HSE06 predicts that trechmannite (AgAsS2) (temperature: 300) has a maximum directional lattice thermal conductivity κ_lat at room temperature (BTE with HSE06 force constants) of 0.78 W/mK, a HSE06-BTE average κ_lat at room temperature with no isotope scattering of 0.67 W/mK, a relative weight of the four-phonon channel in the scattering of phonons that carry heat, from HSE06-based Boltzmann transport at room temperature of 16.7 %, a phonon MFP at 50% of cumulative κL at room temperature from the HSE06 Boltzmann transport equation of 41.9 nm, a lattice thermal conductivity along the a axis at room temperature from the Boltzmann transport equation with HSE06 of 0.78 W/mK and a lattice thermal conductivity along the b axis at room temperature from the Boltzmann transport equation with HSE06 of 0.78 W/mK. r2SCAN+rVV10 predicts that the (010) surface of beryllium silicon nitride (space group Pmc21) has a surface formation energy of 1.57 J m⁻². perturbation theory (r2SCAN) predicts that CdAsP (space group I212121) (temperature: 600, bands: hse06, carriers: holes, doping: 19) has an ε∞ (AMSET input) of 11.0. r²SCAN gives LiMgTa2HO4 (space group P-6c2) a ΔEf of -2.23 eV atom⁻¹. phonons alone in r2SCAN, at 300 K gives TiSiAs (space group P4/nmm) (spin-orbit: if heavy) a r2SCAN electron-phonon resistivity at room temperature, SOC-corrected where applicable of 22.29 μΩ·cm and an electron mean free path λ at room temperature (r2SCAN, with any SOC correction) of 7.5 nm. r2SCAN+U predicts that CuLiO2 (space group I41/amd) has a volume of 8.3 Å3/atom. r2SCAN+rVV10 gives Ru5Zn2Te12 (space group Pmn21) a volume of 23.7 Å3/atom. r2SCAN+U with independent particles and r2SCAN+U's gap, at 589 nm predicts that VZrO3 (space group R3c) has a refractive-index anisotropy Δn at 589 nm (when below the direct energy gap) of 0.224 and an index of refraction at λ = 589 nm (if hν is below the direct bandgap) of 2.96. HSE06 gives calcium oxide (space group P63/mmc) a magnetization M of 0.00 μB/atom. r²SCAN predicts that Ta2Au3Cu3Te8 (space group R3m) (temperature: 300) has a c-axis κ_lat at room temperature from first-principles Boltzmann transport (r²SCAN) of 1.84 W/mK. rev-vdW-DF2 predicts that InGeSe3 (space group P-31m) has a volumetric mass density of 5.45 g/cc and a formation energy with respect to competing phases of -30 meV/atom. r²SCAN gives Ni4MgDy (space group F-43m) a photon-energy span of the hyperbolic band of 0.00 eV, a C*ab of 10, a CIELAB L* of 81, an a* (redness/greenness) of 2, a b* (yellowness/blueness) of 10 and a smallest eigenvalue of the plasma frequency tensor of 3.71 eV.